First-principles data

We ran HSE06+D3(BJ) on Sn<sub>3</sub>S<sub>5</sub>Te [P31m, #157] and found that its ΔE<sub>f</sub> is -0.52 eV per atom.

When Ru2CuAl3 [Cmmm] is calculated with rSCAN (remark: doubtful: it includes the strain energy of another functional's geometry), the ΔE<sub>f</sub> is -0.66 eV per atom.

We ran DFT-r2SCAN on MgTlO6Cl [P312] and found that its ΔE<sub>f</sub> is -0.39 eV per atom.

When TaNb [Fd-3m, #227] is calculated with PET-OMAD-S (machine-learned potential), the ΔE<sub>f</sub> is 0.01 eV per atom.

When hexagonal delafossite YCuO<sub>2</sub> is calculated with rev-vdW-DF2 (remark: doubtful: it includes the strain energy of another functional's geometry), the ΔE<sub>f</sub> is -2.58 eV per atom.

When ZnHgWO<sub>4</sub> [Cc, #9] is calculated with DFT (LDA), the ΔE<sub>f</sub> is -1.82 eV per atom.

When Hf<sub>3</sub>LiAl<sub>2</sub> [P4/mmm, #123] is calculated with PET-MAD-S 1.6 (machine-learned potential), the ΔE<sub>f</sub> is -0.13 eV per atom.

We ran DFT (LDA) on copper cadmium germanium sulfide [I-42m, #121] (remark: doubtful: it includes the strain energy of another functional's geometry) and found that its ΔE<sub>f</sub> is -0.50 eV per atom.

We ran DFT-PBEsol on In<sub>2</sub>AlGaTeSe<sub>3</sub> [Cm, #8] and found that its ΔE<sub>f</sub> is -0.46 eV per atom.

When ZnVGe [P4/nmm] is calculated with DFT-PBEsol, the ΔE<sub>f</sub> is -0.17 eV per atom.

We ran revTPSS on MgThN<sub>2</sub> [Pmmn, #59] (remark: doubtful: it includes the strain energy of another functional's geometry) and found that its ΔE<sub>f</sub> is -1.25 eV per atom.

When Rh<sub>8</sub>CuAu [P4/m, #83] is calculated with DFT-PBEsol, the ΔE<sub>f</sub> is 0.08 eV per atom.

We ran DFT-HSE06 on TaGe2 [Fddd] and found that its ΔE<sub>f</sub> is -0.23 eV per atom.

When Sc<sub>2</sub>Rh<sub>3</sub>In<sub>2</sub> [R-3m, #166] is calculated with optB88-vdW (remark: doubtful: it includes the strain energy of another functional's geometry), the ΔE<sub>f</sub> is -0.75 eV per atom.

We ran RPA@r2SCAN on WMoAl<sub>2</sub> [Pm, #6] and found that its ΔE<sub>f</sub> is -0.08 eV per atom.

We ran PET-OMAD-S (machine-learned potential) on MoRu3 [Pmmn] and found that its ΔE<sub>f</sub> is -0.05 eV per atom.

We ran PET-OMAD-S (machine-learned potential) on AuAgSb<sub>4</sub> [P2/m, #10] and found that its ΔE<sub>f</sub> is 0.03 eV per atom.

When Li<sub>3</sub>AgSi<sub>2</sub>O<sub>6</sub> [P2<sub>1</sub>, #4] is calculated with WC (remark: doubtful: it includes the strain energy of another functional's geometry), the ΔE<sub>f</sub> is -2.21 eV per atom.

When TiRuAl<sub>2</sub> [P4/mmm, #123] is calculated with DFT-r2SCAN, the ΔE<sub>f</sub> is -0.58 eV per atom.

We ran vdW-DF-C09 on Ga<sub>3</sub>AlN<sub>2</sub>P<sub>2</sub> [P3m1, #156] (remark: doubtful: it includes the strain energy of another functional's geometry) and found that its ΔE<sub>f</sub> is -0.40 eV per atom.

When CuAu2InSb2 [P-4m2] is calculated with DFT-r2SCAN, the ΔE<sub>f</sub> is 0.02 eV per atom.

We ran DFT-HSE06 on LaTaPO [P4/nmm, #129] and found that its ΔE<sub>f</sub> is -2.06 eV per atom.

We ran vdW-DF2 on BaRaCaTeO6 [F-43m] and found that its ΔE<sub>f</sub> is -2.63 eV per atom.

When TaNi5 [Cmmm] is calculated with r2SCAN+rVV10, the ΔE<sub>f</sub> is -0.20 eV per atom.